[r2SCAN+rVV10] La2Se3 (Pnma), at 300 K: wavenumber below which modes carry 50% of the heat in a polycrystal with 100 nm grains = 60 cm⁻¹, wavenumber below which modes carry 90% of the heat in a polycrystal with 100 nm grains = 127 cm⁻¹
[r2SCAN meta-GGA] melilite-type Sm₂Be₂GeO₇, for T = 300 K: wavenumber below which modes carry 50% of the heat in a polycrystal with 100 nm grains = 72 cm⁻¹, wavenumber below which modes carry 90% of the heat in a polycrystal with 100 nm grains = 255 cm⁻¹
[r2SCAN+rVV10] RbSb₂ (C2/m, no. 12), for T = 600 K: wavenumber below which modes carry 50% of the heat in a polycrystal with 100 nm grains = 31 cm⁻¹, wavenumber below which modes carry 90% of the heat in a polycrystal with 100 nm grains = 72 cm⁻¹
[r2SCAN+rVV10] half-Heusler LiMgBi (F-43m), at 300 K: wavenumber below which modes carry 50% of the heat in a polycrystal with 100 nm grains = 49 cm⁻¹, wavenumber below which modes carry 90% of the heat in a polycrystal with 100 nm grains = 79 cm⁻¹
[r2SCAN+rVV10] GaSnON (Pca2₁, no. 29), for T = 600 K: wavenumber below which modes carry 50% of the heat in a polycrystal with 100 nm grains = 59 cm⁻¹, wavenumber below which modes carry 90% of the heat in a polycrystal with 100 nm grains = 191 cm⁻¹
[r2SCAN+U] Mg31NiO32 (Pm-3m), at 300 K: wavenumber below which modes carry 50% of the heat in a polycrystal with 100 nm grains = 205 cm⁻¹, wavenumber below which modes carry 90% of the heat in a polycrystal with 100 nm grains = 433 cm⁻¹
[r2SCAN meta-GGA] Al₂S₃ (R-3c, no. 167), for T = 300 K: wavenumber below which modes carry 50% of the heat in a polycrystal with 100 nm grains = 140 cm⁻¹, wavenumber below which modes carry 90% of the heat in a polycrystal with 100 nm grains = 289 cm⁻¹
[r2SCAN meta-GGA] LuY₇O₁₂ (I2₁2₁2₁, no. 24), for T = 300 K: wavenumber below which modes carry 50% of the heat in a polycrystal with 100 nm grains = 72 cm⁻¹, wavenumber below which modes carry 90% of the heat in a polycrystal with 100 nm grains = 175 cm⁻¹
[r2SCAN meta-GGA] ZnV2O6 (P-1), at 300 K: wavenumber below which modes carry 50% of the heat in a polycrystal with 100 nm grains = 73 cm⁻¹, wavenumber below which modes carry 90% of the heat in a polycrystal with 100 nm grains = 325 cm⁻¹
[r2SCAN meta-GGA] Ca₂NbWN₅ (Cmc2₁, no. 36), for T = 300 K: wavenumber below which modes carry 50% of the heat in a polycrystal with 100 nm grains = 88 cm⁻¹, wavenumber below which modes carry 90% of the heat in a polycrystal with 100 nm grains = 231 cm⁻¹
[r2SCAN+U] Dy₂NiMnO₆ double perovskite, for T = 300 K: wavenumber below which modes carry 50% of the heat in a polycrystal with 100 nm grains = 74 cm⁻¹, wavenumber below which modes carry 90% of the heat in a polycrystal with 100 nm grains = 254 cm⁻¹
[r2SCAN meta-GGA] Sr3SiP4 (Pnma), at 300 K: wavenumber below which modes carry 50% of the heat in a polycrystal with 100 nm grains = 48 cm⁻¹, wavenumber below which modes carry 90% of the heat in a polycrystal with 100 nm grains = 129 cm⁻¹
[r2SCAN meta-GGA] Zr₂TiPd₄Sb₄ (I-42m, no. 121), for T = 300 K: wavenumber below which modes carry 50% of the heat in a polycrystal with 100 nm grains = 58 cm⁻¹, wavenumber below which modes carry 90% of the heat in a polycrystal with 100 nm grains = 127 cm⁻¹
[r2SCAN meta-GGA] RuAsP (Pmn2₁, no. 31), for T = 600 K: wavenumber below which modes carry 50% of the heat in a polycrystal with 100 nm grains = 128 cm⁻¹, wavenumber below which modes carry 90% of the heat in a polycrystal with 100 nm grains = 229 cm⁻¹
[r2SCAN+rVV10] WMoTe₃Se (P-6m2, no. 187), for T = 300 K: wavenumber below which modes carry 50% of the heat in a polycrystal with 100 nm grains = 68 cm⁻¹, wavenumber below which modes carry 90% of the heat in a polycrystal with 100 nm grains = 107 cm⁻¹
[r2SCAN meta-GGA] Zn₃BeS₄ (I-42m, no. 121), for T = 300 K: wavenumber below which modes carry 50% of the heat in a polycrystal with 100 nm grains = 74 cm⁻¹, wavenumber below which modes carry 90% of the heat in a polycrystal with 100 nm grains = 129 cm⁻¹
[r2SCAN meta-GGA] Ba₂Hf₃O₈ (C2/m, no. 12), for T = 600 K: wavenumber below which modes carry 50% of the heat in a polycrystal with 100 nm grains = 53 cm⁻¹, wavenumber below which modes carry 90% of the heat in a polycrystal with 100 nm grains = 190 cm⁻¹
[r2SCAN meta-GGA] Ba3Sc2WO9 (P-3m1), at 600 K: wavenumber below which modes carry 50% of the heat in a polycrystal with 100 nm grains = 81 cm⁻¹, wavenumber below which modes carry 90% of the heat in a polycrystal with 100 nm grains = 331 cm⁻¹
[r2SCAN meta-GGA] KAgO (I4/mmm, no. 139), for T = 300 K: wavenumber below which modes carry 50% of the heat in a polycrystal with 100 nm grains = 44 cm⁻¹, wavenumber below which modes carry 90% of the heat in a polycrystal with 100 nm grains = 116 cm⁻¹
[r2SCAN+rVV10] BaSr3Sb2O (I4mm), at 600 K: wavenumber below which modes carry 50% of the heat in a polycrystal with 100 nm grains = 51 cm⁻¹, wavenumber below which modes carry 90% of the heat in a polycrystal with 100 nm grains = 151 cm⁻¹
[r2SCAN+rVV10] CdSnSbAs (I2₁2₁2₁, no. 24), for T = 600 K: wavenumber below which modes carry 50% of the heat in a polycrystal with 100 nm grains = 34 cm⁻¹, wavenumber below which modes carry 90% of the heat in a polycrystal with 100 nm grains = 98 cm⁻¹
[r2SCAN+rVV10] Sr₆TeSe₃S₂ (C2/m, no. 12), for T = 300 K: wavenumber below which modes carry 50% of the heat in a polycrystal with 100 nm grains = 63 cm⁻¹, wavenumber below which modes carry 90% of the heat in a polycrystal with 100 nm grains = 117 cm⁻¹
[r2SCAN meta-GGA] Sr₆Co(CN₂)₂N₃ (P2₁2₁2, no. 18), for T = 300 K: wavenumber below which modes carry 50% of the heat in a polycrystal with 100 nm grains = 59 cm⁻¹, wavenumber below which modes carry 90% of the heat in a polycrystal with 100 nm grains = 180 cm⁻¹
[r2SCAN+U] CrRhGeO₆ (P4₂nm, no. 102), for T = 300 K: wavenumber below which modes carry 50% of the heat in a polycrystal with 100 nm grains = 137 cm⁻¹, wavenumber below which modes carry 90% of the heat in a polycrystal with 100 nm grains = 264 cm⁻¹